Simulation summary

- Hg2GeI6 (C2/m, no. 12): r²SCAN+rVV10 barycentre of the filled part of the I 5p band referenced to the valence band edge Ev -1.77 eV
- Tl3ScSb2S6 (C2/m, no. 12): r²SCAN+rVV10 energy separation between the two highest valence bands 0.18 eV